{"compound": "Y₃Ag₃Ge₂Si", "space_group": "P6̄2m", "method": "r²SCAN", "permittivity at 633 nm (ε1)": 9.1, "permittivity at 633 nm (ε2)": 18}
{"compound": "TiV₅W₄", "space_group": "P4/mmm", "method": "r²SCAN", "permittivity at 633 nm (ε1)": 1.7, "permittivity at 633 nm (ε2)": 22}
{"compound": "Ag₂GaTeSe₄", "space_group": "P1", "method": "r2SCAN+rVV10", "permittivity at 633 nm (ε1)": 13, "permittivity at 633 nm (ε2)": 6.2}
{"compound": "Y₂CoIn", "space_group": "P4/mmm", "method": "r²SCAN", "permittivity at 633 nm (ε1)": 5.8, "permittivity at 633 nm (ε2)": 15}
{"compound": "BaLa₅", "space_group": "P4/mmm", "method": "r²SCAN", "permittivity at 633 nm (ε1)": -11, "permittivity at 633 nm (ε2)": 18}
{"compound": "Sc₂Pd₂Zn₃", "space_group": "C2/m", "method": "r²SCAN", "permittivity at 633 nm (ε1)": -6.3, "permittivity at 633 nm (ε2)": 14}
{"compound": "Y2CoGe3", "space_group": "Cm", "method": "r²SCAN", "permittivity at 633 nm (ε1)": 1.1, "permittivity at 633 nm (ε2)": 22}
{"compound": "Ag₃Zn₂Ga₄", "space_group": "P3m1", "method": "r²SCAN", "permittivity at 633 nm (ε1)": -33, "permittivity at 633 nm (ε2)": 28}
{"compound": "SrMgAgAl₂", "space_group": "Imm2", "method": "r²SCAN", "permittivity at 633 nm (ε1)": -1.5, "permittivity at 633 nm (ε2)": 23}
{"compound": "Pd₅Ag", "space_group": "Cmmm", "method": "r²SCAN", "permittivity at 633 nm (ε1)": -13, "permittivity at 633 nm (ε2)": 18}
{"compound": "La₂HfPt₄Ge₃", "space_group": "P4̄m2", "method": "r²SCAN", "permittivity at 633 nm (ε1)": 2.4, "permittivity at 633 nm (ε2)": 14}
{"compound": "Ta₂Be₃Al", "space_group": "P6₃/mmc", "method": "r²SCAN", "permittivity at 633 nm (ε1)": 4.7, "permittivity at 633 nm (ε2)": 22}
{"compound": "Hf₄GeN₂", "space_group": "Cmcm", "method": "r²SCAN", "permittivity at 633 nm (ε1)": 0.69, "permittivity at 633 nm (ε2)": 19}
{"compound": "Sc₁₁Ir₄", "space_group": "Fm3̄m", "method": "r²SCAN", "permittivity at 633 nm (ε1)": 9.8, "permittivity at 633 nm (ε2)": 17}
{"compound": "TiTaB", "space_group": "Cmcm", "method": "r²SCAN", "permittivity at 633 nm (ε1)": 2.3, "permittivity at 633 nm (ε2)": 13}
{"compound": "ZnGa₂AlAs₄", "space_group": "I4̄2m", "method": "r²SCAN", "permittivity at 633 nm (ε1)": 4.9, "permittivity at 633 nm (ε2)": 1.2}